Task: estimate the r2SCAN meta-GGA result for Cr₂PdPt₆ (C2/m).
Answer: bulk modulus K 225 GPa

Q: What does r2SCAN meta-GGA give for Hf₃Pd₂In₃ (P-62m)?
A: The elastic constant C11 is 189 GPa, the elastic constant C12 is 97.0 GPa, the elastic constant C13 is 104 GPa, the elastic constant C33 is 148 GPa and the elastic constant C44 is 73.7 GPa.

Q: What does r2SCAN+rVV10 give for C₂₂H₃₀N₁₂O₈Zn (P-1)?
A: The CB effective mass me* at 24° from the a* direction is 5.7 mₑ, the electron effective mass me* at 6° to [011] is 12 mₑ and the electron effective mass me* at 11° to [11−1] is 48 mₑ.

Task: estimate the r2SCAN meta-GGA result for Ti4AuSi4 (C2/m).
Answer: ΔHf -0.66 eV atom⁻¹

Q: What does r2SCAN meta-GGA give for Sr₁₂Ag₆In (Im-3)?
A: The R at λ = 450 nm is 57 %, the R at λ = 550 nm is 58 %, the R at λ = 633 nm is 58 % and the R at λ = 650 nm is 57 %.

Task: estimate the r2SCAN+rVV10 result for Y₂PTe (R-3m).
Answer: DOS at the Fermi level (SOC included) 0.37 per eV per atom

Task: estimate the r2SCAN meta-GGA result for Hf₆GaBi₂ (P-62m) (remark: metallic, and in good metals electrons carry most of the heat).
Answer: electronic thermal conductivity from the Wiedemann–Franz law at 300 K 13 W m⁻¹ K⁻¹, K/G 2.05, longitudinal sound velocity 3.80 km s⁻¹, S-wave velocity VS 2.07 km s⁻¹, mean sound velocity vm 2.31 km s⁻¹, Debye temperature TD 245 K and κ_min 0.56 W m⁻¹ K⁻¹

Task: estimate the r2SCAN meta-GGA result for Ba₂VS₃F₂ (Pnma).
Answer: elastic constant C11 74.2 GPa, elastic constant C12 39.0 GPa, elastic constant C13 23.1 GPa, elastic constant C22 81.9 GPa, elastic constant C23 39.7 GPa and elastic constant C33 57.8 GPa

Q: What does r2SCAN meta-GGA give for WCrIr₆ (P4/mmm)?
A: The ε2^inter(3 eV) is 32 and the ε2^inter(5 eV) is 10.

Q: What does HSE06 hybrid DFT give for La₃RhSn₃ (C2/m)?
A: The calculated electronic band gap is 0.00 eV.

Q: What does r2SCAN meta-GGA give for Sr2RuPt3Ge4 (P-4m2)?
A: The ωp is 3.91 eV, the square root of the mean-square Fermi velocity is 5.26 ×10⁵ m/s, the product of electrical resistivity ρ and carrier mean free path λ is 18.2 ×10⁻¹⁶ Ω m², the smallest intraband plasma frequency is 2.66 eV, the maximum plasma energy ħω_p is 4.41 eV and the ρλ product along the best axis is 14.3 ×10⁻¹⁶ Ω m².

Q: What does r2SCAN+rVV10 give for the 119Sn Mössbauer spectrum of PtSnSe4 (P2/m)?
A: The isomer shift (IS) at the Sn site relative to CaSnO₃ or SnO₂ is 1.55 mm/s, the Mössbauer quadrupole splitting of tin is 0.42 mm/s, the Vzz(Sn) is -4.90 ×10²¹ V/m² and the η of the EFG at Sn is 0.52.

Task: estimate the r2SCAN meta-GGA result for Co₄NiPt (Pmmm).
Answer: cobalt 3d occupation number per atom 7.7, DOS-weighted average of E − EF over occupied Co 3d states -2.87 eV, nickel 3d occupation number per atom 8.8, DOS-weighted average of E − EF over occupied Ni 3d states -2.44 eV, platinum 5d occupation number per atom 9.0 and DOS-weighted average of E − EF over occupied Pt 5d states -4.10 eV

Task: estimate the r2SCAN meta-GGA result for BaMgF4 (Cmc21).
Answer: Vzz(Ba) 13.2 ×10²¹ V/m², η of the EFG at Ba 0.21, Ba quadrupolar coupling constant CQ (absolute value) 75.2 MHz, highest-frequency Ba NQR line 37.9 MHz, Vzz(Mg) 1.20 ×10²¹ V/m² and η of the EFG at Mg 0.46

Q: What does r2SCAN meta-GGA give for K2Li2ZrO4 (C2/m)?
A: The ΔHf is -2.46 eV atom⁻¹.

Q: What does r2SCAN+rVV10 give for Ba₂UTiS₆ (C2/m)?
A: The N_5d(EF) of Ba in states/(eV·Ba atom) is 0.039, the N_6d(EF) of U in states/(eV·U atom) is 0.20, the N_5f(EF) of U in states/(eV·U atom) is 1.23, the N_3d(EF) of Ti in states/(eV·Ti atom) is 1.65 and the N_3p(EF) of S in states/(eV·S atom) is 0.037.

Q: What does r2SCAN+rVV10 give for PbBi₂O₄ (C2/m)?
A: The DOS effective mass m*_DOS (holes) is 2.7 mₑ, the Nv at 300 K is 1.1e+20 per cm³ and the energy separation between the two highest valence bands is 0.01 eV.

Q: What does r2SCAN meta-GGA give for Y2Pt3ZnSn4 (P-4m2)?
A: The ε2^inter(0.5 eV) is 41, the ε2^inter(0.75 eV) is 35, the ε2^inter(1 eV) is 21, the ε2^inter(1.25 eV) is 16, the ε2^inter(1.5 eV) is 15 and the ε2^inter(2 eV) is 17.

Q: What does r2SCAN meta-GGA give for Ti₃Mn₂Si₃ (Cmcm)?
A: The titanium 3d occupation number per atom is 3.0, the DOS-weighted average of E − EF over occupied Ti 3d states is -1.82 eV, the manganese 3d occupation number per atom is 5.9, the DOS-weighted average of E − EF over occupied Mn 3d states is -2.41 eV, the silicon 3p occupation number per atom is 3.2 and the DOS-weighted average of E − EF over occupied Si 3p states is -3.60 eV.

Q: What does r2SCAN meta-GGA give for Li₂ZnGa (F-43m)?
A: The ε2^inter(0.5 eV) is 40, the ε2^inter(0.75 eV) is 19, the ε2^inter(1 eV) is 6.3, the ε2^inter(1.25 eV) is 3.2, the ε2^inter(1.5 eV) is 1.9 and the ε2^inter(2 eV) is 0.95.

Task: estimate the r2SCAN meta-GGA result for Ba₅TiN₄F₂ (Amm2).
Answer: Vzz(Ti) -0.32 ×10²¹ V/m², η of the EFG at Ti 0.71, Ti quadrupolar coupling constant CQ (absolute value) 1.92 MHz, highest-frequency Ti NQR line 0.389 MHz, Vzz(F) 0.37 ×10²¹ V/m² and η of the EFG at F 0.67

Q: What does r2SCAN meta-GGA give for Eu2As2O7 (P1)?
A: The ρλ along the worst axis is 343 ×10⁻¹⁶ Ω m² and the transport spin polarization is 100 %.

Task: estimate the r2SCAN+U result for MgMnO(PO₄) (Cc).
Answer: modulus of rigidity (G) 51.6 GPa, elastic modulus 135 GPa, Poisson's ratio 0.31, density 3.62 g cm⁻³, B 116 GPa and AU 0.92

Q: What does r2SCAN+rVV10 give for C₅H₁₂N₂O (C2/c)?
A: The energy separation between the two highest valence bands is 0.00 eV.